1T-platinum diselenide, 2D sheet, number of layers: 3 by vdW-DF-C09 → cleaving energy 0.5 J/m²
SiSn(010) [#38], 15.0 Å film with H-terminated surfaces by r2SCAN+D3(BJ) → E_vac − E_CBM 4.1 eV
Bi₂CuAgLi₄ [#160], neutral copper vacancy, 32-atom cell, chemical potentials of the pure elements by MACE-MPA-0 (machine-learned potential) → formation enthalpy -0.3 eV
Pb₃Sr [#221] by SCAN (remark: doubtful) → density of states N(E) averaged over approximately EF ± 0.4 eV 0.486 states/eV per atom